Calculated properties

Q: What does PET-OMAD-S (machine-learned potential) give for NbTe$_4$ in P4/mcc (remark: without LO-TO splitting)?
A: The top optical phonon is 227 cm-1.

Task: estimate the PBE result for Co$_2$NiB in Pnma.
Answer: net moment 0.64 μB/atom